First-principles data

r2SCAN+rVV10//rev-vdW-DF2 run on splitting of OCCH2CC(O)O* into co-products CH2CC(O)O* and CO* on the (100) face of iridium (remark: the same calculation in rev-vdW-DF2 missed its lab check) finished: activation barrier from the adsorbed reactant = 0.78 eV
RPBE//rev-vdW-DF2 run on reaction Ru(PhEt)(chd)* → Ru(PhEt)* + chd* on Ru(0001) precovered with 7.5 O per nm², 1.59 nm² cell, PhEt: ethylbenzene, chd: 1,3-cyclohexadiene (remark: the path may rise further; only an estimate, as no saddle converged; the reactant is unbound in this method, so this means little) finished: activation barrier from the adsorbed reactant = 1.13 eV
rev-vdW-DF2 run on the reaction MoH2Cp2* → MoH2(cyclo[CCHCHCHCH])(Cp)* + H* on Mo(321) (remark: this method missed its lab check; an adsorbate's ring lies on the surface, and has nearly left its metal; it probably has a faster way to split) finished: activation barrier from the adsorbed reactant = 0.39 eV
RPBE//rev-vdW-DF2 run on the reaction Rh(hfac)(CO)2* → Rh(hfac)(CO)* + CO* on Rh(211) precovered with 11.2 B per nm², 1.78 nm² cell, hfac: hexafluoroacetylacetonate finished: activation barrier from the adsorbed reactant = 0.08 eV, energy of the transition state relative to the gas-phase reactant = -0.47 eV